Calculated properties

HISS predicts that CsRbHOCl (space group P1, triclinic) ((001)-plane biaxial strain: +1.5%) has a lowest Γ-point phonon frequency excluding acoustic modes (imaginary reported as negative) of 34.87 cm^-1.
SevenNet-l3i5 (machine-learned potential) gives CdZn4Se4Te (space group R3m, rhombohedral) ((11-20)-plane biaxial strain: +1.6%) a lowest Γ-point phonon frequency excluding acoustic modes (imaginary reported as negative) of 24.44 cm^-1.
rVV10 gives LaBrI2 (space group Cmcm, orthorhombic) ((010)-plane biaxial strain: +3%) a lowest Γ-point phonon frequency excluding acoustic modes (imaginary reported as negative) of 46.25 cm^-1.
HSE06 hybrid DFT gives InGa3P3As (space group Amm2, orthorhombic) (-1% [001] uniaxial strain) a lowest Γ-point phonon frequency excluding acoustic modes (imaginary reported as negative) of 63.27 cm^-1.